Zr2Ta2CoIrSi4 (C222) | PBEsol | V/N 15.9 Å^3/atom